DFT results

InGa2P3 (indium gallium phosphide) (C2221), keeping the InGa2As3 lattice; r²SCAN; average distance from each atom to its closest neighbor 2.487 Å; mean distance d_avg of the 4 nearest atoms from the P site 2.519 Å
fluorite-type PtAl2 (Fm-3m), +2.25% shear strain between [001] and [110]; r²SCAN; average distance from each atom to its closest neighbor 2.547 Å; distance from aluminum to the closest atom in its first coordination shell 2.547 Å; longest center-to-vertex distance in the Al coordination polyhedron 2.568 Å
Zr3HfN2 (zirconium hafnium nitride) (Amm2), keeping the Zr3TiN2 lattice; r²SCAN; average distance from each atom to its closest neighbor 2.199 Å; mean distance d_avg of the 3 nearest atoms from the Hf site 2.173 Å
CaNi2Si (calcium nickel silicide) (Pmmn), keeping the BaNi2Si lattice; r²SCAN; average distance from each atom to its closest neighbor 2.495 Å; mean distance d_avg of the 14 nearest atoms from the Ca site 3.410 Å
TiAs2S6 (R3), (0001) biaxial strain, ε∥ = +1.5%, ε⊥ = 0; HSE06+D3; average distance from each atom to its closest neighbor 2.200 Å; distance from arsenic to the closest atom in its first coordination shell 2.169 Å; longest center-to-vertex distance in the As coordination polyhedron 2.346 Å
Na2AcLaSe4 (sodium actinium lanthanum selenide) (P2/m), keeping the Na2AcYSe4 lattice; r²SCAN; average distance from each atom to its closest neighbor 3.024 Å; mean distance d_avg of the 6 nearest atoms from the La site 3.007 Å
Ti4GaN2S (P-6m2), keeping the Ti4GaC2S lattice; r²SCAN; average distance from each atom to its closest neighbor 2.255 Å; mean distance d_avg of the 6 nearest atoms from the N site 2.123 Å
KNaAu2Te2 (Amm2), on the lattice of KNaAu2Se2; r²SCAN; average distance from each atom to its closest neighbor 2.794 Å; mean distance d_avg of the 2 nearest atoms from the Te site 2.598 Å
intermetallic W4Nb3 (R-3m), keeping the Ta4Nb3 lattice; r²SCAN; average distance from each atom to its closest neighbor 2.792 Å; mean distance d_avg of the 8 nearest atoms from the W site 2.849 Å
rutile GeO2, sheared by +1.5% between the [001] and [110] axes; r²SCAN; average distance from each atom to its closest neighbor 1.872 Å; distance from germanium to the closest atom in its first coordination shell 1.866 Å; longest center-to-vertex distance in the Ge coordination polyhedron 1.909 Å
Rb2PdC2 (rubidium palladium carbide) (P-3m1), keeping the K2PdC2 lattice; HSE06; average distance from each atom to its closest neighbor 2.113 Å; mean distance d_avg of the 12 nearest atoms from the Rb site 3.397 Å
Li3PSe4 (P-43m), keeping the Li3PS4 lattice; r²SCAN; average distance from each atom to its closest neighbor 2.315 Å; average first-shell bond length around the Se site 2.214 Å